According to LDA, bilayer 1T-MgCl2 with antiparallel AbC–CbA stacking order (stacking sequence read from the bottom up, capital letters denote anions) (remark: not checked against measurements) has a relative stacking energy (AbC AcB set to zero) of 35.53 meV per unit cell and a d_int (distance between the layers' facing atomic planes) of 3.547 angstrom. At the ωB97X-D3(BJ) level, the activated complex in the gas-phase protolytic reaction between SiHF3 and H2 that yields SiH2F2 and HF (on the singlet surface) shows a magnitude of ν_imag of 1054 1/cm, a length of the additional Si-H bond between the two reactants of 1.77 angstrom, a Si-H MBO (additional reactant–reactant bond) of 0.20 and a Hirshfeld partial charge summed over the first reactant's atoms of -0.11 e. According to ωB97M-V//ωB97X-D3(BJ), the ligand-exchange pathway from Mo(CH3)Cl4 + Al(CH3)3 to Mo(CH3)2Cl3 + Al(CH3)2Cl in the gas phase (remark: not checked against measurements) has a H(TS) − H(separated reactants) at 298 K, doublet path, step 2 of 2 of -77.3 kJ mol⁻¹. At the r2SCAN+rVV10 level, a neutral Al atom on Si's site in clean Si(001)-(2×1) under −3.0% biaxial strain (A = 2.22 nm² per surface cell) (remark: this method missed its lab check; includes a rearrangement of the surface; may include the trapping of the dopant's carrier) shows a segregation energy from layer 9 to layer 2, negative if favorable of -0.64 eV, an E_seg(9→3), site below a dimer row, negative = favourable of -0.76 eV and an E_seg, 9th → 4th layer, under a dimer row (negative if favorable) of -0.21 eV.